Calculated properties

Compound, Space group, System, Theory, Remark, Result
dissociation step CHCHCCH(a) → CHCCH(a) + CH(a) on the Si-terminated (10-11) slab of hexagonal MoSi₂, -, -, rev-vdW-DF2, not checked against measurements, ΔE_rxn (species adsorbed separately) 0.08 eV
bare Mo(110) surface, -, "reaction CF3C2H4SH → C3H4F3S* + H* (by C-H scission), surface cell area 1.12 nm²", RPBE//r2SCAN+rVV10, not checked against measurements, "annealed-surface reaction energy, separated reactants to adsorbed products -0.44 eV"
InGaZnO₄, "P2/m, no. 10", "P replacing O (P_O), ordered cation arrangement, O site bonded to 2 Ga and 2 Zn at 2.03 Å on average, net magnetization 1 μB (q = +2), 0 μB (q = +1)", DD-r2SCAN + one-dimensional multiphonon theory with HSE06 coupling, "one charge is never the lowest (negative U); depends on where the coupling is taken; such values missed their lab check badly, and real capture can be far faster", "direct multiphonon hole capture cross-section at room temperature, charge state +1 1.7e-20 cm²"
"Si(111), with one H on each top Si atom, then modified (added HCl: 3.5 per nm²)", -, "recoil ejection of SiCl3 from the surface, kick along the outward normal to the group SiCl3 as a whole, which has 1 Si-Si bond to the surface and whose Si lies 1.10 Å below the highest atom, 1.15 nm² cell at 0 K, one trajectory after a recoil of 3.779 eV", r2SCAN molecular dynamics, -, backward pull on the SiCl₃ unit 22.79 fs into the trajectory 1.85 eV/Å; backward pull on the SiCl₃ unit 49.19 fs into the trajectory 2.05 eV/Å; backward pull on the SiCl₃ unit 82.19 fs into the trajectory 2.01 eV/Å; backward pull on the SiCl₃ unit 137.19 fs into the trajectory 1.39 eV/Å
a-Al₂O₃ (7.2 OH/nm²), -, "reaction O-H* + Mo(NtBu)2(NMe2)2 → O-Mo(NtBu)2(NMe2)* + HNMe2 (Mo(NtBu)2(NMe2)2 = bis(tert-butylimido)bis(dimethylamido)molybdenum) at a full inhibitor layer of ethanol (bound by EtOH + OH* → C2H5O* + H2O; 5.4 per nm²), less one molecule per cell,, 1.11 nm² surface unit cell, gas-phase pressure of 10 Pa", transition-state theory on r2SCAN+rVV10, "not checked against measurements; crowded by its periodic images; from a constrained structure, not a true saddle; one patch of a glass that a learned potential made; the slab has a lower form; the top may be a constrained point on the way into the layer; with estimated vibrations", "log10 of net reaction events per site per second at 150 °C, disregarding competing reactions -23.9; log10 of net reaction events per site per second at 250 °C, disregarding competing reactions -20.8; log10 of net reaction events per site per second at 350 °C, disregarding competing reactions -18.7"
elementary step CH₃CCHCCH₃* → CH₃CCH* + CH₃C* on NiAl(110) with mixed Al/Ni termination, -, -, harmonic transition-state theory on rev-vdW-DF2, this method missed its lab check on barriers, "log10 k_fwd (s⁻¹) at 200 °C 4.7; log10 k_fwd (s⁻¹) at 300 °C 6.2; log10 k_fwd (s⁻¹) at 400 °C 7.2; lg(k_rev/s⁻¹) at 300 °C, site-normalised, unit coverages 3.1"
Rh, "Fm-3m, no. 225", "(111) cleavage through a layer of substitutional Li on Rh sites, 1 Li per 4 primitive in-plane unit cells (planar density 4.0 × 10¹⁴ cm⁻²), electrically neutral cell, fracture plane between layers initially 2.19 Å apart", r2SCAN+rVV10 on r2SCAN geometries, the same calculation in r2SCAN missed its lab check, "relaxed ΔW_sep per Li atom (bulk-to-surface E_seg, negative if embrittling) -0.49 eV; relative change in relaxed work of separation with respect to the pure crystal -5.9 %"
"SiMe3(NMe2) adsorbed on hydroxylated β-Ga2O3(010), with 5.8 terminal OH and 5.8 bridging OH per nm²", -, "undissociated, 0.73 molecules/nm²", r2SCAN+rVV10, not checked against measurements, "electronic adsorption energy ΔE_ads, exothermic negative -0.95 eV"
a-InGaZnO (In:Ga:Zn = 2:1:2), -, "O atom (of a hydroxyl; neighbours Ga at 2.04 Å (which has 5 O), Ga at 2.07 Å (5 O), Zn at 2.13 Å (5 O); H at 0.974 Å; 0.97 Å from the defect) at interstitial H (charge +1; as a hydroxyl; nearest metals Ga at 2.3 Å, Zn at 2.4 Å, Ga at 2.5 Å, Ga at 2.9 Å and In at 3.3 Å)", r2SCAN ΔSCF, "a learned potential made the glass; includes a lasting rearrangement of the glass; without the cell's charged background, about 0.2 eV higher per unit of positive charge", ΔBE(O 1s) relative to the O mean in the defect-free film 1.95 eV
"SiBCN (amorphous, 8 at% H, model formula Si₂₈B₂₄N₅₄C₈H₁₀)", -, "reaction Si-C + NH3 → Si-NH2 + H-C of one molecule with one Si-C bond, search over bonds of this kind, lowest result", r2SCAN+rVV10, "barely checked against measurements; the glass is a bond-switching model; this glass's gap and easiest reactions may be those of defects; probably about 0.2 eV too low, to judge by coupled cluster on molecules; the attacked bond doesn't fully break", ΔE‡ (relative to the separated gas molecule and glass) -0.46 eV
Li7Ge2, Cmmm, "r2SCAN structure, axes c < a < b", HSE06 + Boltzmann transport with a constant relaxation time, the same calculation in r2SCAN missed its lab check on Hall coefficients for a constant mean free path; so anisotropic that a polycrystal's value can lie far from the mean, "normal Hall coefficient at 295 K (low field along a, negative for n-type conduction) -7.65 ×10⁻¹⁰ m³/C; weak-field ordinary Hall coefficient at 295 K with the magnetic field along the b axis 1.97 ×10⁻¹⁰ m³/C; weak-field ordinary Hall constant at 295 K for a c-axis field (positive if hole-like) -3.29 ×10⁻¹⁰ m³/C; low-field ordinary Hall constant at 295 K, averaged over field directions (positive if hole-like) -2.99 ×10⁻¹⁰ m³/C"
the gas-phase dissociative ionization e⁻ + ClOF → ClO + F⁺ + 2 e⁻, -, -, ωB97M-V//ωB97X-D3(BJ), not checked against measurements, reaction threshold energy from thermochemistry at 0 K 18.96 eV